DFT results

According to r²SCAN, orthorhombic Pd2ErSi in Pnma has an enthalpy of formation of -1.02 eV atom⁻¹. According to r²SCAN, orthorhombic HBO2 in Pna2_1 has an enthalpy of formation of -1.97 eV atom⁻¹. In experiments on HBO2 (phase not stated), the formation enthalpy is -794.25 kJ/mol, or -2.058 eV/atom (298.15 K). According to r²SCAN+U, rhombohedral Fe3ZnO6 in R-3 has an enthalpy of formation of -1.54 eV atom⁻¹. According to r²SCAN, UTa5Ga4 in P4/m has an enthalpy of formation of -0.16 eV atom⁻¹. At the BEEF-vdW level, rhombohedral PdLiF3 in R3c shows an enthalpy of formation of -1.96 eV atom⁻¹. At the r²SCAN+rVV10 level, monoclinic HgAgSCl in P2/m shows an enthalpy of formation of -0.49 eV atom⁻¹. At the HSE06 level, rhombohedral ScKS2 in R-3m shows an enthalpy of formation of -1.95 eV atom⁻¹. At the r²SCAN level, cubic Ir4Cu3O12 in Im-3 shows an enthalpy of formation of -0.79 eV atom⁻¹.